In5NP4 (I-4, no. 82); PBEsol; elastic tensor component C33: 105.4 GPa; elastic tensor component C44: 46.47 GPa; VRH Poisson's ratio: 0.304; theoretical Vickers hardness (Hv, empirical model): 5.189 GPa; speed of sound (longitudinal, polycrystalline): 4.871 km s⁻¹; transverse sound velocity vt of the polycrystalline aggregate: 2.586 km s⁻¹
Ir2CoAl3 (P-3m1); PBEsol; elastic tensor component C33: 412.2 GPa; elastic tensor component C44: 92.88 GPa; Drude plasma energy ħω_p averaged over directions: 4.289 eV; bare in-plane plasma frequency ωp,ab: 4.305 eV; ωp ∥ c: 4.258 eV; ρ × λ (directional average): 19.33 10⁻¹⁶ Ω m²
NaCd2GaO4 (I-42m); PBEsol+U; elastic tensor component C33: 75.96 GPa; elastic tensor component C44: 42.69 GPa; VRH Poisson's ratio: 0.382; speed of sound (longitudinal, polycrystalline): 4.500 km s⁻¹; transverse sound velocity vt of the polycrystalline aggregate: 1.964 km s⁻¹; Debye temperature from elastic constants: 270.8 K
TaLiNa2S4 (P-42m, no. 111); LDA; elastic tensor component C33: 28.82 GPa; elastic tensor component C44: 1.71 GPa; VRH Poisson's ratio: 0.324; speed of sound (longitudinal, polycrystalline): 2.733 km s⁻¹; transverse sound velocity vt of the polycrystalline aggregate: 1.394 km s⁻¹; Debye temperature from elastic constants: 144.5 K